Simulation summary

Task: estimate the HSE06 with spin-orbit coupling where it matters, averaged at 300 K, over all directions result for α-Zn2BaAs2 (Pnma).
Answer: avg. mh* at the HSE06 level 0.35 m₀

Task: estimate the HSE06 with spin-orbit coupling where it matters, averaged at 300 K, over all directions result for GaAl2P3 (Cc).
Answer: avg. mh* at the HSE06 level 0.61 m₀

Q: What does HSE06 with spin-orbit coupling where it matters, averaged at 300 K, over all directions give for HfLa2Se5 (Pnma)?
A: The avg. mh* at the HSE06 level is 0.47 m₀.

Q: What does HSE06 with spin-orbit coupling where it matters, averaged at 300 K, over all directions give for HgZn4S5 (I-4)?
A: The avg. mh* at the HSE06 level is 0.87 m₀.

Q: What does HSE06 with spin-orbit coupling where it matters, averaged at 300 K, over all directions give for Cu3BiTe3 (R-3)?
A: The avg. mh* at the HSE06 level is 0.18 m₀.

Q: What does HSE06 with spin-orbit coupling where it matters, averaged at 300 K, over all directions give for BaErCuS3 (Cmcm) (remark: without spin-orbit coupling)?
A: The avg. mh* at the HSE06 level is 0.86 m₀.

Task: estimate the HSE06 with spin-orbit coupling where it matters, averaged at 300 K result for In2Cu2SeS3 (C2) (carriers: holes).
Answer: avg. mh* at the HSE06 level 0.89 m₀

Q: What does HSE06 with spin-orbit coupling where it matters, averaged at 300 K, over all directions give for AgGaTe2 (I-42d)?
A: The avg. mh* at the HSE06 level is 0.37 m₀.

Task: estimate the HSE06 with spin-orbit coupling where it matters, averaged at 300 K, over all directions result for CuIn3P2Te2 (P-4m2).
Answer: avg. mh* at the HSE06 level 0.35 m₀

Q: What does HSE06 with spin-orbit coupling where it matters, averaged at 300 K, over all directions give for CuDyOSe (P4/nmm) (remark: without spin-orbit coupling)?
A: The avg. mh* at the HSE06 level is 0.71 m₀.

Task: estimate the HSE06 with spin-orbit coupling where it matters, averaged at 300 K, over all directions result for InPrTe2 (R-3m) (remark: without spin-orbit coupling).
Answer: avg. mh* at the HSE06 level 0.15 m₀

Q: What does HSE06 with spin-orbit coupling where it matters, averaged at 300 K, over all directions give for Tl2Te3 (C2/c) (carriers: holes)?
A: The avg. mh* at the HSE06 level is 0.46 m₀.

Task: estimate the HSE06 with spin-orbit coupling where it matters, averaged at 300 K, over all directions result for SnIn2ZnO6 (R3).
Answer: avg. mh* at the HSE06 level 4.08 m₀